DFT results

[HSE12s] Ga4Al2AsSb5 (C2), (100) surface, 12.8 Å film: ionization potential = 5.09 eV
[DFT-r2SCAN] ordered Ga0.2Al0.8As0.6Sb0.4 (I-4m2), (100) surface plane, 4.2 Å slab: ionization potential = 5.34 eV
[DFT (LDA)] ZrTi3Se8, neutral Zr-on-Ti antisite in a sheet, 36-atom cell (remark: doubtful: the k-points may have missed a band edge, or a crossing of bands): ionization potential = 5.54 eV
[DFT-PBEsol] ordered Hf0.8Ti0.2S0.2Se1.8, freestanding sheet: ionization potential = 5.42 eV